Simulation summary

Task: estimate the DFT-LDA result for D03 AlCu$_{3}$ in Fm$\bar{3}$m (lattice parameters set to Ni$_{3}$Al values).
Answer: density of states within about 0.2 eV of the Fermi energy 0.243 states/eV per atom and mean Fermi velocity ⟨v$_{F}$⟩ 12.28 10⁵ m/s

Task: estimate the WC result for Zn$_{3}$V in Pm$\bar{3}$m ((001) biaxial strain, ε$_{∥}$ = -4.5%, ε$_{⊥}$ = 0).
Answer: density of states within about 0.2 eV of the Fermi energy 0.410 states/eV per atom, mean Fermi velocity ⟨v$_{F}$⟩ 4.036 10⁵ m/s, E$_{strained}$ − E$_{unstrained}$ 61.95 meV/atom and mean in-plane normal stress in the tension-positive convention -18.33 GPa

Task: estimate the GGA-PBEsol result for NiCuSn in P3m1.
Answer: density of states within about 0.2 eV of the Fermi energy 0.563 states/eV per atom

Q: What does GGA-PBE give for MnFePd6 in P4/mmm (on the lattice of MnFeNi6)?
A: The density of states within about 0.2 eV of the Fermi energy is 0.694 states/eV per atom, the spin polarization P close to the Fermi level is -5.44 % and the maximum atom-resolved spin moment is 3.427 μB.